Simulation summary

Calculations on ordered MgS0.5Se0.5 in R3m with PET-OMAD-S (machine-learned potential) yield a formation energy of -1.31 eV/atom.
Calculations on SnGe2S3Se3 in P31m with PET-MAD-S 1.6+D3(BJ) (machine-learned potential) yield a formation energy of -0.32 eV/atom.
Calculations on Ta3Zr2NbN3 in Cm with DFT-r2SCAN yield a formation energy of -1.18 eV/atom.
With DFT-PBE, we obtain for AsTaO4 in Pnna a formation energy of -2.11 eV/atom.
Calculations on SnSSe in Cm with PET-MAD-S 1.6+D3(BJ) (machine-learned potential) yield a formation energy of -0.51 eV/atom.
Calculations on W2MoSi6 in Fmmm with BLYP (remark: doubtful: it includes the strain energy of another functional's geometry) yield a formation energy of 0.01 eV/atom.
With DFT-PBE, we obtain for Li2IrReO6 in R-3 a formation energy of -1.50 eV/atom.
Calculations on TiSn2S4Se2 in Cm with DFT (LDA) yield a formation energy of -0.70 eV/atom.
Calculations on ScGaAl2O6 in R3 with DFT (LDA) yield a formation energy of -3.26 eV/atom.
With PET-OMat-S+D3(BJ) (machine-learned potential), we obtain for a two-dimensional (2D) nanosheet of ordered MoS0.5Se1.5 in P2/m (1 layer) a formation energy of -0.66 eV/atom.
With MS2, we obtain for Ti2GeO6 in C222 (remark: doubtful: it includes the strain energy of another functional's geometry) a formation energy of -2.52 eV/atom.
Calculations on La2YNbO7 in Ama2 with SevenNet-0+D3(BJ) (machine-learned potential) yield a formation energy of -3.38 eV/atom.
Calculations on MnCu5 in P2/m with SevenNet-0 (machine-learned potential) yield a formation energy of 0.09 eV/atom.
Calculations on Sn3CSi20 in P3m1 with DFT-PBE yield a formation energy of 0.14 eV/atom.
Calculations on ordered Sn0.75Si0.25 in Fmm2 with MACE-MPA-0 (machine-learned potential) yield a formation energy of 0.18 eV/atom.
With DFT-PBE, we obtain for SnSi4C3Ge2 in P3m1 a formation energy of 0.39 eV/atom.
With PET-MAD-S 1.6 (machine-learned potential), we obtain for Cs2ZrF6 in P-3m1 a formation energy of -3.72 eV/atom.
With PET-OMAD-S (machine-learned potential), we obtain for Ga2Al5PAs6 in Cm a formation energy of -0.41 eV/atom.
With PET-OMat-S+D3(BJ) (machine-learned potential), we obtain for a two-dimensional (2D) nanosheet of Sn2GeSSe5 in Cm (1 layer) a formation energy of -0.23 eV/atom.
Calculations on Zr3CN2 in Immm with DFT-PBE (remark: doubtful: it includes the strain energy of another functional's geometry) yield a formation energy of -1.58 eV/atom.
With MACE-MPA-0+D3(BJ) (machine-learned potential), we obtain for SnGeSi2O8 in Pm a formation energy of -2.31 eV/atom.
Calculations on InSbSeTe2 in R3m with PBE+D3(BJ) yield a formation energy of -0.25 eV/atom.
Calculations on Hg2Zn3S4Se in R3m with DFT-r2SCAN yield a formation energy of -0.63 eV/atom.
With RPBE, we obtain for ScGaIn2O6 in R3 (remark: doubtful: it includes the strain energy of another functional's geometry) a formation energy of -1.85 eV/atom.